DFT results

| Crystal | Space group | System | Method | Remark | Result |
|---|---|---|---|---|---|
| Cd2Cu9Pr | P4/mbm | - | DFT-PBEsol | doubtful | density of states within about 0.4 eV of the Fermi level 0.913 states/eV per atom |
| Cd2O4Si(001) surface | Fddd | thickness t = 14.8 Å | MS-B86bl | - | ionization energy 6.6 eV |